Simulation summary

Calculations on GaAlNP (Pmc21) with HSE06 yield a calculated band gap of 1.5 eV.

With LDA, we obtain for Sn<sub>2</sub>NCl (R-3m) a calculated band gap of 0.0 eV.

With HSEsol, we obtain for an atomically thin sheet of TiPbSe<sub>3</sub> a calculated band gap of 0.0 eV.

Calculations on CsPbBr2Cl (P4/mmm) (+1.6% biaxial strain in the (100) plane) with rSCAN yield a calculated band gap of 2.1 eV. Experiment gives unstrained CsPbBr2Cl (phase not stated) a band gap of 2.57 eV (polycrystal).

With LDA, we obtain for WZrGe (P3m1) a calculated band gap of 0.0 eV.

Calculations on InSc<sub>2</sub>N<sub>3</sub> (P-3m1) with LDA yield a calculated band gap of 0.9 eV.

With LAK, we obtain for ordered PtSi<sub>0.25</sub>Ge<sub>0.75</sub> (Pm) (+1% isotropic strain within the (001) plane) a calculated band gap of 0.0 eV.

With rev-vdW-DF2, we obtain for an atomically thin sheet of ordered GeSe<sub>0.5</sub>Te<sub>0.5</sub> (uniaxially strained in-plane by +1%, normal to a shortest lattice vector) a calculated band gap of 0.6 eV.

Calculations on InScCdO<sub>4</sub> (R3m) with PBE0 yield a calculated band gap of 3.3 eV.

With PBE+D3(BJ), we obtain for ScB<sub>5</sub>N<sub>6</sub> (R32) a calculated band gap of 2.3 eV.

With LDA, we obtain for ordered GeS<sub>0.5</sub>Se<sub>1.5</sub> (P-3m1) a calculated band gap of 0.0 eV.

With HSE06@PBE, we obtain for Y<sub>3</sub>KS<sub>3</sub>TeSe (P-6) a calculated band gap of 1.8 eV.